DFT results

Q: What does r2SCAN+rVV10 give for Immm K2PtS2(011) on I-42m Cu2ZnGeSe4(001)?
A: The work of interfacial separation is 0.72 J m⁻², the closest atomic contact across the interface is 2.23 Å and the interface dipole potential step ΔV is -2.04 eV.